First-principles data

Formula, Space group, System, Functional, Remark, Result
vacancy on the Cu sublattice at the Al/Cu-terminated (100) facet of CuAl (C2/m), -, "ideally cleaved surface, lowest-energy termination, cell angle β = 125°", RPBE + transition-state theory with r2SCAN vibrations, the same calculation in r2SCAN missed its lab check on pure metals' adatoms; a lower path may exist; this ideal face wouldn't be stable in equilibrium, "log10 D_defect (cm²/s) at 300 °C, ⊥ [0-10] -12.9"
Rh adatom on the Si-terminated B20 RhSi(110) surface, -, "most stable termination, unreconstructed", r2SCAN + transition-state theory with r2SCAN vibrations, this method missed its lab check on pure metals' adatoms; uses lower magnetic states in which it wasn't relaxed, "log10 of the surface-defect hopping diffusivity in cm²/s at 300 °C, parallel to [001] -8.2; log10 of the surface mass-transport diffusivity δD (cm³/s) at 100 °C along [001], stoichiometric crystal -35.3; log10 of the surface mass-transport diffusivity δD (cm³/s) at 300 °C along [001], stoichiometric crystal -26.7; log10 of the surface mass-transport diffusivity δD (cm³/s) at 400 °C along [001], stoichiometric crystal -24.4"
vacancy left by removing one Si atom from the Si-terminated (100) surface of MnP-type PdSi, -, ideal truncation of the bulk crystal, PBEsol + transition-state theory with r2SCAN vibrations, "the same calculation in r2SCAN missed its lab check on pure metals' adatoms; another, rearranged cut of this plane is lower; this ideal face wouldn't be stable in equilibrium", "log10 of the surface-defect hopping diffusivity in cm²/s at 300 °C, parallel to [010] -8.7; log10 of the surface mass-transport diffusivity δD (cm³/s) at 100 °C along [010], stoichiometric crystal -22.5; log10 of the surface mass-transport diffusivity δD (cm³/s) at 300 °C along [010], stoichiometric crystal -18.6; log10 of the surface mass-transport diffusivity δD (cm³/s) at 400 °C along [010], stoichiometric crystal -17.4"
IrAl, "Pm-3m, no. 221", Al_Ir-V_Ir pair, PBEsol + transition-state theory with r2SCAN vibrations, the same calculation in r2SCAN missed its lab check on diffusion in compounds, "log₁₀ of the defect's own diffusivity (cm²/s, not multiplied by defect concentration) at 300 °C -35.6"
Si vacancy defect on the MnP-type IrSi(010) surface terminated by both Ir and Si atoms, -, ideal truncation of the bulk crystal, r2SCAN + transition-state theory with r2SCAN vibrations, "this method missed its lab check on pure metals' adatoms; the perfect crystal would probably distort at 0 K; a lower path may exist; this ideal face wouldn't be stable in equilibrium; the crystal distorts easily, so it may depend on the cell", "log10 D_defect (cm²/s) at 300 °C, ⊥ [100] -13.5"
LuSi, Cmcm, Si vacancy, PBEsol + transition-state theory with r2SCAN vibrations, the same calculation in r2SCAN missed its lab check on diffusion in compounds; a lower path may exist, "log₁₀ of the defect's own diffusivity parallel to a (cm²/s, not multiplied by defect concentration) at 300 °C -37.0"
Si vacancy defect on the FeB-type HfSi(001) surface terminated by both Hf and Si atoms, -, "most stable termination, unreconstructed", PBEsol + transition-state theory with r2SCAN vibrations, the same calculation in r2SCAN missed its lab check on pure metals' adatoms; this ideal face wouldn't be stable in equilibrium, "log10 of the surface-defect hopping diffusivity in cm²/s at 300 °C, parallel to [010] -22.8; log10 of the surface mass-transport diffusivity δD (cm³/s) at 100 °C along [010], stoichiometric crystal -65.8; log10 of the surface mass-transport diffusivity δD (cm³/s) at 300 °C along [010], stoichiometric crystal -45.8; log10 of the surface mass-transport diffusivity δD (cm³/s) at 400 °C along [010], stoichiometric crystal -40.3"
Al2Ca, Fd-3m, Al vacancy, r2SCAN + transition-state theory with r2SCAN vibrations, this method missed its lab check on diffusion in compounds, "log₁₀ of the defect's own diffusivity (cm²/s, not multiplied by defect concentration) at 300 °C -9.5"